{"formula": "anatase cell of 16 TiO2 units in which dysprosium replaces 1 of the titanium atoms and fluorine replaces 1 of the oxygen atoms", "case": "lowest-energy configuration found, zero stress, space group Pm, axes of the ideal anatase cell with a ≤ b", "xc": "PBEsol on r2SCAN+rVV10 geometries", "remark": "this method missed its lab check; functionals give different space groups", "high-frequency dielectric constant along a": 6.31, "electronic dielectric constant ε_∞ along b": 6.49, "high-frequency dielectric constant along c": 5.94}
{"formula": "superlattice of alternating (111) layers of perovskite SrTiO3 and BaZrO3", "case": "repeated bilayers of 2 and 2 cation planes, free of stress, P1 symmetry, pseudocubic axes a, b, c from shortest to longest", "xc": "PBEsol on r2SCAN+rVV10 geometries", "remark": "this method missed its lab check", "high-frequency dielectric constant along a": 5.55, "electronic dielectric constant ε_∞ along b": 5.55, "high-frequency dielectric constant along c": 5.55}
{"formula": "perovskite SrZrO3:Sc,F (1 Sc_Zr + 1 F_O per 8 f.u.)", "case": "stress-free P1 cell, most stable ordering found, pseudocubic frame with a ≤ b ≤ c", "xc": "DFT-LDA", "remark": "the same calculation in PBEsol on the r2SCAN+rVV10 structure missed its lab check", "high-frequency dielectric constant along a": 4.46, "electronic dielectric constant ε_∞ along b": 4.59, "high-frequency dielectric constant along c": 4.59}
{"formula": "Y/W co-substituted rutile TiO2 (2 Y and 1 W per 16 f.u., each replacing one Ti)", "case": "most stable configuration found, cell and ions fully relaxed, P1 symmetry, ideal rutile axes (a ≤ b)", "xc": "DFT-LDA", "remark": "the same calculation in PBEsol on the r2SCAN+rVV10 structure missed its lab check; the rutile cell can't hold a distortion that may lower it", "high-frequency dielectric constant along a": 6.84, "electronic dielectric constant ε_∞ along b": 6.79, "high-frequency dielectric constant along c": 7.65}
{"formula": "perovskite BaTiO3 with 2 Gd for Ba and 1 Ba vacancy in 8 formula units", "case": "lowest arrangement found, stress-free, space group P4mm, pseudocubic axes a ≤ b ≤ c", "xc": "DFT-LDA", "remark": "the same calculation in PBEsol on the r2SCAN+rVV10 structure missed its lab check; functionals give different forms of the perovskite cell", "high-frequency dielectric constant along a": 6.18, "electronic dielectric constant ε_∞ along b": 6.18, "high-frequency dielectric constant along c": 5.33}
{"formula": "defective SrTiO3 in the perovskite structure with 1 O vacancy and 2 Ti-site Er per 8 f.u.", "case": "stress-free P1 cell, most stable ordering found, pseudocubic frame with a ≤ b ≤ c", "xc": "DFT-LDA", "remark": "the same calculation in PBEsol on the r2SCAN+rVV10 structure missed its lab check", "high-frequency dielectric constant along a": 5.03, "electronic dielectric constant ε_∞ along b": 5.17, "high-frequency dielectric constant along c": 4.84}
{"formula": "Be-doped rock-salt CaO (1 Be replacing Ca in 16 formula units)", "case": "equilibrium R3m lattice, pseudocubic axes a, b, c from shortest to longest", "xc": "PBEsol on r2SCAN+rVV10 geometries", "remark": "this method missed its lab check", "high-frequency dielectric constant along a": 3.78, "electronic dielectric constant ε_∞ along b": 3.78, "high-frequency dielectric constant along c": 3.78}
{"formula": "perovskite BaZrO3:La,N (1 La_Ba + 1 N_O per 8 f.u.)", "case": "stress-free P1 cell, most stable ordering found, pseudocubic frame with a ≤ b ≤ c", "xc": "GGA-PBEsol", "remark": "the same calculation in PBEsol on the r2SCAN+rVV10 structure missed its lab check", "high-frequency dielectric constant along a": 5.09, "electronic dielectric constant ε_∞ along b": 5.09, "high-frequency dielectric constant along c": 5.33}
{"formula": "lead- and tantalum-doped TiO2 anatase (1 Pb and 2 Ta in place of titanium in 16 formula units)", "case": "most stable of the configurations tested, unstressed, P1 space group, axes in the ideal anatase setting with a ≤ b", "xc": "DFT-LDA", "remark": "the same calculation in PBEsol on the r2SCAN+rVV10 structure missed its lab check; the gap is narrow, which makes responses unsure", "high-frequency dielectric constant along a": 6.40, "electronic dielectric constant ε_∞ along b": 6.51, "high-frequency dielectric constant along c": 5.83}
{"formula": "rutile TiO2 with 2 Mg for Ti and 4 Sb for Ti in 12 formula units", "case": "lowest arrangement found, stress-free, space group Pmmn, the ideal rutile cell's axes a ≤ b", "xc": "DFT-LDA", "remark": "the same calculation in PBEsol on the r2SCAN+rVV10 structure missed its lab check", "high-frequency dielectric constant along a": 5.22, "electronic dielectric constant ε_∞ along b": 5.22, "high-frequency dielectric constant along c": 5.72}
{"formula": "dysprosium- and tantalum-doped TiO2 anatase (1 Dy and 1 Ta in place of titanium in 16 formula units)", "case": "most stable of the configurations tested, unstressed, P1 space group, axes in the ideal anatase setting with a ≤ b", "xc": "GGA-PBEsol", "remark": "the same calculation in PBEsol on the r2SCAN+rVV10 structure missed its lab check", "high-frequency dielectric constant along a": 6.38, "electronic dielectric constant ε_∞ along b": 6.41, "high-frequency dielectric constant along c": 5.86}
{"formula": "perovskite BaZrO3:Ta,N (1 Ta_Zr + 1 N_O per 8 f.u.)", "case": "stress-free P4 cell, most stable ordering found, pseudocubic frame with a ≤ b ≤ c", "xc": "GGA-PBEsol", "remark": "the same calculation in PBEsol on the r2SCAN+rVV10 structure missed its lab check", "high-frequency dielectric constant along a": 5.07, "electronic dielectric constant ε_∞ along b": 5.07, "high-frequency dielectric constant along c": 5.28}